First-principles data

SrMg2P2 (space group P-3m1, No. 164) was studied in DFT (r2SCAN), where its density equals 2.83 g/cm³ and its energy above competing phases equals -126 meV/atom.
a CuIn2AsTe2(010) slab (space group Imm2, No. 44) was studied in r2SCAN+rVV10, where its ionization energy equals 4.43 eV.
Within DFT (r2SCAN), KPd2Pb (space group P63/mmc, No. 194) is found to have a calculated band gap of 0.00 eV.
cubic barium stannate (space group Pm-3m, No. 221) was studied in DFT (r2SCAN), where its density equals 7.16 g/cm³, its energy above competing phases equals -36 meV/atom and its cohesive energy equals 5.23 eV/atom. In the lab, it shows a density of 7.24 g/cm³.